Relaxed structures from a DFT study of Hf on Si's site near the interface of Hf0.5Zr0.5O2/SiO2 on Si(001)

They can include metastable forms and reference structures, such as a clean host or a free molecule. Learned potentials proposed many of the starting structures, and made any amorphous part.

A periodic cell (H4Hf18O130Si121Zr16, charge -2), relaxed in r2SCAN:
289
Lattice="10.8885 0 0 0 10.8885 0 1.0861 -0.355 38.0228" pbc="T T T"
O 2.871 2.737 0.138
O 8.342 8.115 0.19
Si 4.049 3.865 0.285
Si 9.482 9.276 0.256
Si 1.614 1.737 0.432
Si 2.035 7.065 0.383
Si 4.138 9.398 0.435
Si 7.227 6.975 0.509
Si 7.533 1.809 0.584
Si 9.21 3.588 0.619
Si 0.274 8.17 1.544
Si 2.862 0.067 1.627
Si 8.521 0.033 1.72
Si 5.702 2.806 1.66
Si 3.062 5.48 1.727
Si 8.344 5.399 1.811
Si 5.671 8.209 1.76
Si 0.135 2.78 1.868
Si 4.307 1.401 2.99
Si 9.823 6.816 3.009
Si 1.563 9.55 3.011
Si 1.598 4.176 3.085
Si 4.377 6.82 3.144
Si 7.075 9.591 3.063
Si 9.819 1.308 3.209
Si 6.957 4.125 3.174
Si 5.674 0.054 4.392
Si 8.387 2.729 4.442
Si 2.971 2.765 4.389
Si 2.952 8.214 4.391
Si 8.451 8.19 4.382
Si 0.302 -0.028 4.505
Si 0.258 5.517 4.45
Si 5.686 5.495 4.548
Si 1.653 1.398 5.804
Si 7.027 1.391 5.795
Si 4.296 4.107 5.819
Si 9.774 4.115 5.782
Si 1.616 6.873 5.794
Si 7.105 6.864 5.82
Si 9.785 9.523 5.812
Si 4.329 9.569 5.772
Si 8.416 0.032 7.117
Si 0.263 2.762 7.135
Si 5.689 2.76 7.146
Si 2.962 5.507 7.141
Si 5.713 8.227 7.142
Si 3.005 0.049 7.166
Si 8.445 5.479 7.169
Si 0.262 8.189 7.172
Si 4.367 1.413 8.535
Si 9.768 1.398 8.486
Si 7.053 4.115 8.508
Si 1.612 4.152 8.497
Si 4.349 6.848 8.502
Si 9.8 6.839 8.546
Si 1.63 9.56 8.511
Si 7.084 9.583 8.51
Si 11.117 0.018 9.827
Si 3.009 2.828 9.833
Si 5.758 0.065 9.871
Si 8.407 2.75 9.859
Si 5.71 5.489 9.863
Si 11.157 5.48 9.891
Si 3.018 8.221 9.866
Si 8.431 8.219 9.874
Si 1.618 1.425 11.073
Si 9.741 4.13 11.21
Si 1.651 6.858 11.226
Si 7.061 6.858 11.225
Si 4.43 9.576 11.21
Si 7.09 1.401 11.298
Si 4.377 4.147 11.272
Si 9.771 9.576 11.27
Si 3.043 0.145 12.386
Si 11.116 2.694 12.433
Si 8.411 5.521 12.589
Si 3.035 5.556 12.611
Si 5.768 8.225 12.636
Si 11.179 8.218 12.582
Si 8.403 0.003 12.699
Si 5.743 2.787 12.657
Si 1.591 4.076 13.707
Si 1.749 9.663 13.724
Si 4.345 1.373 13.931
Si 9.842 1.373 13.946
Si 7.075 4.184 14.038
Si 9.813 6.866 13.963
Si 4.339 6.965 14.049
Si 7.1 9.52 14.172
Si 0.632 0.226 15.148
Si 2.682 2.566 15.076
Si 11.009 5.21 15.082
Si 8.774 3.023 15.204
Si 3.383 8.842 15.179
Si 5.186 10.461 15.215
Si 5.931 5.834 15.344
Si 8.348 7.897 15.525
O 1.637 1.428 15.627
O 9.911 4.118 15.701
O 7.153 6.821 15.802
H 0.927 5.817 16.164
O 3.086 3.406 16.412
O 8.166 2.293 16.54
O 11.27 10.256 16.529
H 5.436 -0.007 16.625
O 2.63 8.744 16.66
O 5.196 5.51 16.766
O 9.007 8.127 17.033
Si 1.401 9.412 17.495
Si 2.66 3.441 17.973
O 6.555 3.715 18.021
O 10.127 5.935 17.987
Si 7.888 2.799 18.051
O 1.128 4.003 18.154
Si 5.359 4.789 18.194
Si 9.961 7.53 18.226
O 0.522 8.232 18.153
O 9.272 3.513 18.546
O 2.813 1.957 18.572
O 3.87 4.305 18.639
Si 10.556 4.529 18.685
O 2.004 10.35 18.656
O 7.475 1.585 19.005
O 5.887 5.744 19.402
Si 2.161 0.826 19.512
O 9.385 7.776 19.737
O 0.677 1.413 19.866
O 6.806 10.08 19.885
Si 7.645 0.535 20.218
O 9.265 0.311 20.313
O 10.669 4.799 20.264
O 3.981 8.433 20.613
O 3.008 0.58 20.854
Si 10.487 1.092 21.002
Si 6.061 5.358 20.974
Hf 5.803 8.87 21.087
Si 9.202 7.935 21.337
O 5.13 4.082 21.391
O 7.61 5.058 21.401
O 2.944 5.555 21.446
O 7.18 1.112 21.647
O 7.599 8.018 21.676
O 5.579 6.665 21.828
O 1.171 7.91 21.832
O 9.995 2.413 21.872
Zr 9.646 4.499 21.875
Hf 3.013 7.434 21.997
Si 3.687 4.292 22.099
O 9.765 9.195 22.114
O 11.218 0.335 22.248
O 2.728 3.009 22.195
O 9.536 6.615 22.281
O 5.378 10.128 22.546
Hf 3.078 0.914 22.804
Zr 11.461 9.265 23.149
O 11.215 4.692 23.151
O 2.672 9.734 23.19
Zr 7.453 6.557 23.278
Hf 6.561 0.795 23.51
O 4.824 1.822 23.545
O 3.717 4.605 23.761
Hf 10.399 1.559 23.93
O 1.587 1.73 23.868
O 6.36 4.93 23.872
O 8.365 1.949 24.009
O 8.778 4.806 23.955
O 3.369 7.259 24.107
Hf 1.803 3.772 24.205
O 5.898 7.567 24.258
Zr 4.504 9.18 24.377
O 11.445 7.818 24.647
Zr 10.343 6.027 24.694
O 10.56 -0.231 24.754
O 8.621 7.387 24.784
O 6.382 10.127 24.849
Hf 4.926 5.885 24.978
O 3.653 0.231 25.116
Zr 7.43 3.571 25.07
O 10.919 3.024 25.286
O 1.317 5.455 25.428
O 6.504 1.644 25.529
Zr 4.46 2.148 25.721
O 2.64 3.018 25.955
O 5.482 3.963 25.976
Hf 2.095 7.282 26.015
O 3.649 8.678 26.236
O 6.639 6.197 26.378
O 3.681 5.96 26.548
O 9.732 5.977 26.608
O 8.583 9.703 26.578
Hf 8.228 7.533 26.78
Hf 10.466 10.42 26.817
Zr 6.755 10.611 26.79
O 1.414 0.758 26.935
O 1.188 9.092 26.904
O 7.916 3.695 26.98
Zr 2.985 10.431 27.01
O 9.887 1.444 27.123
Hf 0.867 2.689 27.187
O 4.687 0.882 27.394
O 6.476 8.744 27.602
Zr 6.424 4.898 27.942
O 1.799 6.827 28.078
O 9.887 7.875 28.091
O 7.249 1.102 28.232
O 10.335 3.893 28.243
O 2.171 3.729 28.394
Hf 8.823 2.477 28.456
Zr 3.281 5.449 28.543
O 4.827 3.653 28.553
O 7.969 6.122 28.607
Hf 9.902 5.836 28.78
O 5.132 6.392 28.915
O 10.541 10.304 28.918
Zr 11.629 8.474 29.031
O 2.678 9.667 28.985
Zr 5.555 1.857 29.234
Hf 5.738 8.298 29.439
O 0.855 1.832 29.45
O 7.234 3.421 29.483
O 5.348 10.413 29.68
O 3.681 1.451 29.96
O 11 6.889 30.195
Hf 2.311 2.921 30.272
O 9.191 1.828 30.356
O 2.835 5.062 30.457
O 7.337 8.179 30.461
Hf 3.562 10.316 30.596
Zr 10.828 0.447 30.659
O 9.499 4.613 30.813
O 4.384 8.436 30.977
O 11.71 9.318 30.973
O 5.794 2.461 31.329
Zr 7.865 3.207 31.482
O 1.929 0.811 31.694
O 1.006 3.627 31.736
Si 10.533 4.453 32.03
Si 7.667 8.387 32.025
O 3.458 3.327 32.158
O 7.045 4.925 32.173
Hf 11.114 7.816 32.211
O 2.355 7.176 32.337
O 9.124 7.823 32.303
O 9.841 0.094 32.405
O 7.426 9.936 32.407
Si 4.793 2.558 32.606
Zr 2.467 5.136 32.554
O 11.182 5.766 32.702
O 7.749 1.684 32.751
O 3.18 9.8 32.785
O 6.465 7.58 32.862
Si 8.364 0.227 33.036
O 4.234 1.079 33.006
Hf 4.025 7.917 33.022
Si 2.719 0.438 33.084
O 4.705 5.919 33.06
O 9.735 3.557 33.164
Si 6.353 5.927 33.199
O 5.411 3.289 33.932
O 11.177 8.68 34.005
O 1.91 0.751 34.415
O 2.403 5.2 34.527
O 7.171 5.825 34.612
O 8.214 0.043 34.661
Si 9.964 3.418 34.817
O 3.385 7.622 34.896
O 11.49 2.858 35.166
O 9.245 7.454 35.337
O 3.465 2.534 35.423
O 8.771 2.491 35.356
O 9.621 4.894 35.374
Si 10.742 8.13 35.447
Si 1.942 1.934 35.538
Si 5.093 2.792 35.468
Si 2.427 6.463 35.539
O 6.177 1.566 35.637
Si 8.475 6.047 35.572
Si 7.788 1.232 35.671
O 11.805 6.976 35.844
O 5.432 3.819 36.693
O 10.805 9.233 36.673
O 1.871 1.259 37.011
O 2.884 5.915 37.002
O 7.872 5.995 37.081
O 8.15 0.787 37.172
H 5.875 9.615 37.248
H 10.782 3.662 37.313
O 4.147 7.907 37.965

A periodic cell (H4Hf18O130Si121Zr16, charge -1, net moment 1 μB), relaxed in r2SCAN:
289
Lattice="10.8885 0 0 0 10.8885 0 1.0861 -0.355 38.0228" pbc="T T T"
O 2.87 2.734 0.159
O 8.338 8.117 0.204
Si 9.482 9.273 0.236
Si 4.05 3.861 0.273
Si 1.608 1.734 0.419
Si 2.031 7.057 0.36
Si 4.133 9.397 0.413
Si 7.223 6.972 0.49
Si 7.533 1.805 0.558
Si 9.211 3.588 0.596
Si 0.271 8.163 1.527
Si 2.858 0.062 1.613
Si 5.703 2.798 1.646
Si 8.519 0.031 1.703
Si 3.059 5.477 1.711
Si 5.665 8.207 1.741
Si 8.341 5.395 1.795
Si 0.128 2.779 1.855
Si 4.306 1.393 2.973
Si 9.82 6.811 2.991
Si 1.56 9.541 2.995
Si 7.07 9.588 3.041
Si 1.594 4.173 3.067
Si 4.373 6.817 3.125
Si 9.813 1.307 3.193
Si 6.959 4.117 3.157
Si 5.669 0.046 4.382
Si 8.384 2.723 4.442
Si 2.966 2.758 4.376
Si 0.253 5.511 4.439
Si 2.948 8.206 4.386
Si 8.443 8.186 4.368
Si 0.295 -0.033 4.492
Si 5.683 5.487 4.534
Si 1.646 1.392 5.791
Si 7.019 1.382 5.789
Si 4.29 4.102 5.806
Si 9.773 4.111 5.777
Si 1.608 6.865 5.787
Si 7.099 6.857 5.807
Si 9.776 9.518 5.8
Si 4.325 9.563 5.764
Si 8.408 0.022 7.122
Si 0.258 2.753 7.138
Si 5.679 2.755 7.147
Si 2.955 5.498 7.144
Si 5.707 8.217 7.144
Si 2.997 0.042 7.165
Si 8.437 5.474 7.17
Si 0.251 8.183 7.171
Si 4.358 1.405 8.535
Si 9.762 1.388 8.489
Si 1.606 4.142 8.502
Si 7.045 4.108 8.509
Si 4.343 6.837 8.505
Si 9.792 6.832 8.548
Si 1.619 9.553 8.51
Si 7.076 9.573 8.515
Si 11.109 0.007 9.842
Si 5.747 0.058 9.882
Si 8.397 2.74 9.87
Si 3.002 2.816 9.851
Si 5.702 5.478 9.878
Si 11.147 5.471 9.902
Si 3.005 8.211 9.875
Si 8.421 8.206 9.892
Si 1.608 1.414 11.09
Si 9.73 4.119 11.222
Si 1.639 6.849 11.236
Si 7.049 6.846 11.244
Si 4.414 9.571 11.217
Si 7.078 1.392 11.31
Si 4.369 4.138 11.289
Si 9.762 9.565 11.286
Si 3.03 0.132 12.413
Si 11.105 2.686 12.457
Si 3.022 5.547 12.629
Si 8.397 5.503 12.617
Si 11.169 8.204 12.602
Si 8.389 -0.006 12.717
Si 5.734 2.774 12.684
Si 5.751 8.22 12.654
Si 1.582 4.067 13.727
Si 1.736 9.648 13.748
Si 4.336 1.357 13.956
Si 9.829 1.36 13.965
Si 9.804 6.851 13.981
Si 7.062 4.167 14.073
Si 4.324 6.957 14.064
Si 7.082 9.512 14.19
Si 2.673 2.556 15.101
Si 11.002 5.2 15.109
Si 0.617 0.211 15.173
Si 8.765 3 15.24
Si 3.364 8.827 15.214
Si 5.173 10.447 15.251
Si 5.909 5.827 15.367
Si 8.333 7.888 15.535
O 1.623 1.417 15.63
O 9.904 4.102 15.707
O 7.14 6.81 15.796
H 0.929 5.812 16.18
O 3.075 3.398 16.426
O 11.255 10.241 16.544
O 8.179 2.253 16.569
H 5.43 -0.016 16.656
O 2.602 8.724 16.679
O 5.154 5.532 16.776
O 8.996 8.128 17.025
Si 1.38 9.402 17.529
O 6.537 3.719 17.937
Si 2.643 3.436 17.993
O 10.11 5.93 17.963
Si 7.863 2.8 18.069
O 1.108 3.998 18.142
Si 5.345 4.785 18.195
Si 9.932 7.52 18.234
O 11.38 8.228 18.178
O 2.795 1.952 18.583
O 9.246 3.522 18.552
O 3.859 4.3 18.645
Si 10.539 4.531 18.686
O 1.995 10.351 18.665
O 7.406 1.627 19.046
O 5.909 5.713 19.397
Si 2.144 0.824 19.535
O 9.314 7.753 19.719
O 0.656 1.407 19.866
O 6.743 10.126 19.97
O 9.225 0.352 20.295
Si 7.603 0.572 20.262
O 10.672 4.823 20.254
O 3.994 8.422 20.534
O 2.99 0.58 20.871
Si 10.454 1.108 21.001
Si 6.077 5.352 20.974
Hf 5.731 8.915 21.186
Si 9.162 7.95 21.323
O 5.16 4.067 21.391
O 7.628 5.07 21.401
O 2.979 5.548 21.427
O 7.192 1.17 21.697
O 7.571 8.064 21.707
O 5.58 6.651 21.825
O 1.219 7.908 21.837
O 9.986 2.443 21.862
Zr 9.664 4.52 21.88
Hf 3.074 7.432 21.978
O 9.788 9.208 22.038
Si 3.717 4.294 22.097
O 2.763 3.007 22.197
O 11.161 0.351 22.254
O 9.524 6.64 22.268
O 5.256 10.331 22.566
Hf 3.143 0.924 22.821
O 11.241 4.715 23.147
Zr 11.466 9.259 23.116
O 2.624 9.784 23.209
Zr 7.466 6.564 23.275
Hf 6.552 0.849 23.549
O 4.847 1.921 23.624
O 3.734 4.624 23.755
Hf 10.419 1.563 23.919
O 1.605 1.733 23.852
O 6.385 4.933 23.878
O 8.386 1.975 24.035
O 8.803 4.819 23.954
O 3.353 7.242 24.131
Hf 1.826 3.775 24.194
O 5.912 7.567 24.256
Zr 4.489 9.152 24.271
O 11.455 7.823 24.64
O 10.561 -0.223 24.748
Zr 10.371 6.035 24.699
O 8.636 7.391 24.786
O 6.359 10.138 24.846
Hf 4.941 5.889 24.971
O 3.671 0.257 25.108
Zr 7.468 3.594 25.079
O 10.944 3.039 25.28
O 1.337 5.462 25.44
O 6.543 1.647 25.577
Zr 4.497 2.174 25.768
O 2.667 3.021 25.947
O 5.51 3.975 25.979
Hf 2.132 7.297 25.983
O 3.693 8.718 26.208
O 6.657 6.198 26.386
O 3.71 5.969 26.55
O 9.735 5.969 26.61
O 8.614 9.702 26.562
Hf 8.243 7.519 26.775
Hf 10.501 10.434 26.798
Zr 6.834 10.614 26.768
O 1.421 0.771 26.916
O 1.21 9.099 26.885
O 7.932 3.702 26.998
Zr 2.992 10.437 26.979
O 9.892 1.45 27.116
Hf 0.876 2.703 27.173
O 4.675 0.858 27.402
O 6.48 8.776 27.595
Zr 6.43 4.894 27.948
O 1.829 6.846 28.071
O 9.902 7.869 28.089
O 7.256 1.085 28.239
O 10.346 3.89 28.248
O 2.18 3.739 28.385
Hf 8.835 2.476 28.457
O 4.843 3.61 28.527
Zr 3.282 5.464 28.53
O 7.978 6.118 28.614
Hf 9.909 5.834 28.781
O 5.142 6.388 28.916
O 10.559 10.304 28.906
Zr 11.647 8.474 29.014
O 2.698 9.669 28.959
Zr 5.565 1.835 29.254
O 0.869 1.832 29.445
Hf 5.736 8.308 29.427
O 7.24 3.408 29.49
O 5.35 10.422 29.707
O 3.684 1.451 29.972
O 11.019 6.889 30.189
Hf 2.321 2.926 30.261
O 9.205 1.827 30.358
O 7.336 8.186 30.445
O 2.856 5.061 30.451
Zr 10.84 0.446 30.647
Hf 3.549 10.312 30.588
O 9.504 4.615 30.812
O 4.38 8.43 30.967
O 11.744 9.319 30.957
O 5.804 2.45 31.338
Zr 7.876 3.202 31.479
O 1.933 0.809 31.699
O 1.016 3.634 31.725
Si 10.542 4.457 32.024
Si 7.672 8.388 32.008
O 3.463 3.326 32.156
O 7.053 4.919 32.169
Hf 11.123 7.817 32.188
O 2.36 7.177 32.333
O 9.132 7.827 32.284
O 9.853 0.078 32.394
O 7.43 9.935 32.399
Zr 2.475 5.138 32.537
Si 4.795 2.556 32.606
O 11.186 5.77 32.699
O 7.768 1.683 32.758
O 6.474 7.578 32.848
O 3.191 9.8 32.787
Si 8.377 0.219 33.023
O 4.236 1.085 33.029
Hf 4.034 7.918 33.006
Si 2.725 0.436 33.084
O 4.711 5.918 33.053
O 9.748 3.556 33.16
Si 6.357 5.927 33.185
O 5.414 3.292 33.931
O 11.187 8.675 33.993
O 1.913 0.746 34.418
O 2.405 5.191 34.519
O 7.175 5.826 34.603
O 8.228 0.034 34.653
Si 9.972 3.417 34.807
O 3.396 7.617 34.892
O 11.496 2.859 35.17
O 9.253 7.45 35.337
O 3.471 2.529 35.438
O 8.785 2.487 35.36
O 9.625 4.889 35.375
Si 10.752 8.123 35.429
Si 1.945 1.933 35.528
Si 5.098 2.787 35.457
Si 2.433 6.458 35.519
Si 7.797 1.227 35.65
O 6.186 1.565 35.634
Si 8.48 6.044 35.554
O 11.816 6.979 35.849
O 5.436 3.811 36.691
O 10.803 9.23 36.662
O 1.867 1.259 37.009
O 2.889 5.903 36.989
O 7.874 5.992 37.068
O 8.151 0.777 37.158
H 5.871 9.617 37.229
H 10.796 3.669 37.3
O 4.14 7.906 37.961

A periodic cell (H4Hf18O130Si121Zr16), relaxed in r2SCAN:
289
Lattice="10.8885 0 0 0 10.8885 0 1.0861 -0.355 38.0228" pbc="T T T"
O 2.873 2.744 0.133
O 8.344 8.121 0.196
Si 4.046 3.877 0.275
Si 9.478 9.287 0.254
Si 1.609 1.749 0.413
Si 2.027 7.071 0.371
Si 4.135 9.402 0.413
Si 7.223 6.984 0.503
Si 7.53 1.818 0.564
Si 9.211 3.599 0.599
Si 0.272 8.178 1.537
Si 2.86 0.073 1.607
Si 5.701 2.813 1.648
Si 8.514 0.044 1.711
Si 3.056 5.487 1.717
Si 5.666 8.22 1.749
Si 8.345 5.405 1.799
Si 0.132 2.79 1.855
Si 4.308 1.402 2.974
Si 9.824 6.819 2.999
Si 1.568 9.554 2.998
Si 1.598 4.18 3.075
Si 4.378 6.824 3.129
Si 7.073 9.596 3.052
Si 9.819 1.316 3.193
Si 6.963 4.125 3.16
Si 5.673 0.057 4.388
Si 8.392 2.732 4.444
Si 2.973 2.765 4.383
Si 0.26 5.519 4.446
Si 2.956 8.216 4.388
Si 8.45 8.194 4.377
Si 0.303 -0.023 4.495
Si 5.69 5.495 4.538
Si 1.655 1.397 5.797
Si 7.03 1.39 5.792
Si 4.303 4.108 5.811
Si 9.781 4.117 5.781
Si 1.62 6.874 5.791
Si 7.106 6.862 5.814
Si 9.788 9.527 5.804
Si 4.333 9.568 5.768
Si 8.421 0.031 7.124
Si 0.268 2.759 7.143
Si 2.969 5.506 7.146
Si 5.717 8.223 7.148
Si 3.006 0.045 7.17
Si 5.694 2.762 7.152
Si 8.448 5.479 7.175
Si 0.266 8.192 7.176
Si 4.373 1.408 8.535
Si 9.776 1.394 8.498
Si 1.622 4.147 8.501
Si 7.063 4.11 8.52
Si 4.357 6.84 8.513
Si 9.808 6.837 8.548
Si 1.634 9.557 8.522
Si 7.092 9.578 8.513
Si 3.019 2.821 9.847
Si 11.123 0.014 9.852
Si 5.767 0.062 9.878
Si 8.416 2.744 9.888
Si 5.721 5.481 9.885
Si 11.165 5.475 9.9
Si 3.02 8.211 9.889
Si 8.439 8.213 9.889
Si 1.628 1.425 11.093
Si 9.762 4.127 11.233
Si 1.651 6.842 11.246
Si 7.078 6.85 11.243
Si 4.443 9.575 11.217
Si 7.093 1.387 11.319
Si 4.389 4.131 11.289
Si 9.774 9.568 11.291
Si 3.061 0.144 12.402
Si 11.138 2.697 12.477
Si 3.039 5.53 12.629
Si 8.43 5.515 12.623
Si 11.177 8.203 12.605
Si 8.403 -0.009 12.732
Si 5.749 2.768 12.691
Si 5.787 8.223 12.651
Si 1.763 9.652 13.713
Si 1.622 4.059 13.773
Si 4.352 1.352 13.972
Si 9.846 1.368 13.967
Si 4.357 6.942 14.032
Si 9.825 6.861 14.013
Si 7.098 4.162 14.058
Si 7.105 9.503 14.216
Si 0.632 0.198 15.14
Si 11.037 5.213 15.128
Si 2.693 2.526 15.154
Si 8.8 3.02 15.249
Si 3.384 8.796 15.162
Si 5.931 5.804 15.337
Si 5.18 10.428 15.253
Si 8.337 7.867 15.588
O 1.635 1.381 15.67
O 9.936 4.119 15.724
O 7.136 6.792 15.836
H 0.947 5.821 16.216
O 3.119 3.321 16.507
O 11.232 10.165 16.474
O 8.228 2.312 16.606
O 2.591 8.627 16.614
H 5.411 -0.048 16.667
O 5.145 5.431 16.716
O 8.973 8.07 17.116
Si 1.376 9.335 17.432
O 6.698 3.845 18.042
O 10.143 5.885 18.034
Si 7.972 2.855 18.111
Si 2.722 3.413 18.074
O 1.219 4.044 18.245
Si 5.42 4.824 18.181
O 11.402 8.193 18.172
Si 9.963 7.472 18.271
O 2.029 10.303 18.535
O 9.402 3.454 18.634
O 2.742 1.936 18.701
O 3.99 4.233 18.708
Si 10.639 4.526 18.785
O 7.457 1.656 19.033
O 5.92 5.924 19.267
Si 2.037 0.722 19.478
O 11.388 1.176 19.803
O 9.467 7.688 19.838
O 6.562 10.175 19.834
Si 7.454 0.593 20.235
O 9.035 0.214 20.432
O 10.786 4.866 20.353
O 2.784 0.366 20.847
Si 6.494 5.679 20.767
O 7.842 4.805 20.902
Si 10.326 0.985 20.983
O 4.012 8.136 21.264
Hf 5.723 9.14 21.264
O 6.709 7.216 21.356
Si 9.959 7.675 21.38
O 2.818 5.484 21.523
O 6.878 1.163 21.625
O 3.611 2.884 21.576
O 5.368 4.901 21.618
O 0.68 7.845 21.565
O 9.985 2.385 21.791
Zr 9.588 4.432 21.853
Si 3.901 4.394 22.005
Hf 2.539 7.313 22.163
O 10.945 0.218 22.278
O 9.349 6.466 22.344
O 9.446 8.84 22.389
Hf 3.303 1.195 22.555
O 4.753 10.446 22.602
O 7.045 9.46 22.751
O 11.363 4.856 23.195
O 2.288 9.338 23.215
Zr 7.527 7.505 23.318
O 1.665 2.087 23.377
Zr 11.18 9.359 23.411
Hf 6.607 0.57 23.532
O 4.997 1.879 23.684
O 3.77 4.469 23.689
Hf 10.415 1.688 23.846
O 8.391 1.661 23.942
O 6.823 5.393 23.939
O 9.106 4.223 23.969
O 3.227 7.102 24.104
O 5.644 7.703 24.09
Zr 4.164 9.215 24.267
Hf 1.83 3.917 24.355
O 11.4 7.665 24.584
O 10.656 -0.111 24.802
Zr 10.23 5.897 24.763
Zr 7.464 3.503 24.949
Hf 5.05 5.875 24.881
O 8.69 7.489 24.921
O 3.392 0.248 25.033
O 5.917 10.132 25.051
O 11.066 2.92 25.314
O 6.623 1.576 25.595
Zr 4.527 2.121 25.683
O 5.537 3.975 25.748
O 1.183 5.401 25.656
O 2.706 2.951 25.982
Hf 2.07 7.236 26.023
O 3.577 8.715 26.172
O 6.541 6.34 26.421
O 3.704 5.936 26.465
O 8.548 9.75 26.529
O 9.628 5.938 26.665
Zr 6.721 -0.244 26.835
O 7.894 3.714 26.883
Hf 8.19 7.57 26.912
O 1.108 9.079 26.865
Hf 10.418 10.464 26.894
O 1.354 0.755 27.022
Zr 2.918 10.461 26.976
O 9.845 1.48 27.148
O 4.656 0.794 27.333
Hf 0.868 2.69 27.261
O 6.5 8.775 27.679
Zr 6.422 4.919 27.862
O 1.867 6.873 28.091
O 9.861 7.872 28.135
O 7.201 1.118 28.286
O 10.311 3.911 28.27
Hf 8.773 2.523 28.447
O 4.855 3.605 28.359
O 2.18 3.736 28.407
Zr 3.297 5.451 28.508
O 7.923 6.136 28.63
Hf 9.861 5.83 28.847
O 5.119 6.373 28.911
O 2.648 9.682 28.95
O 10.498 10.307 28.939
Zr 11.635 8.478 29.039
Zr 5.527 1.887 29.247
O 11.721 1.86 29.452
O 7.204 3.48 29.462
Hf 5.697 8.289 29.472
O 5.309 10.424 29.689
O 3.654 1.48 29.934
O 11.026 6.894 30.195
O 9.173 1.882 30.339
Hf 2.288 2.944 30.3
O 2.884 5.051 30.437
O 7.302 8.169 30.476
Hf 3.521 10.33 30.579
Zr 10.803 0.482 30.67
O 9.473 4.675 30.814
O 4.331 8.449 30.974
O 11.711 9.349 30.964
O 5.754 2.524 31.307
Zr 7.836 3.251 31.475
O 1.91 0.855 31.685
O 0.977 3.689 31.721
Si 10.505 4.506 32.038
Si 7.649 8.411 32.032
O 3.416 3.338 32.184
O 7.027 4.965 32.17
Hf 11.107 7.856 32.227
O 2.337 7.207 32.338
O 9.116 7.862 32.29
O 9.814 0.138 32.398
O 7.407 9.966 32.38
Zr 2.454 5.175 32.545
Si 4.77 2.588 32.608
O 7.709 1.715 32.721
O 11.155 5.813 32.717
O 3.153 9.831 32.77
O 6.448 7.616 32.881
Si 8.329 0.261 33.02
O 4.231 1.098 32.987
Hf 4.006 7.953 33.037
Si 2.709 0.472 33.074
O 4.685 5.952 33.055
O 9.706 3.59 33.151
Si 6.332 5.959 33.205
O 5.401 3.316 33.926
O 11.163 8.716 34.011
O 1.899 0.784 34.403
O 2.387 5.221 34.513
O 8.181 0.072 34.64
O 7.153 5.846 34.613
Si 9.945 3.442 34.807
O 3.361 7.644 34.898
O 11.472 2.884 35.149
O 8.753 2.513 35.34
O 9.227 7.478 35.332
O 3.451 2.567 35.414
O 9.606 4.917 35.367
Si 10.724 8.151 35.449
Si 1.927 1.966 35.525
Si 5.079 2.82 35.462
Si 2.404 6.478 35.535
O 6.159 1.592 35.635
Si 8.46 6.069 35.567
Si 7.769 1.255 35.66
O 11.784 6.991 35.836
O 5.421 3.846 36.687
O 10.793 9.252 36.674
O 1.859 1.286 36.998
O 2.864 5.922 36.993
O 7.862 6.009 37.078
O 8.144 0.8 37.156
H 5.873 9.616 37.226
H 10.785 3.673 37.295
O 4.144 7.907 37.955
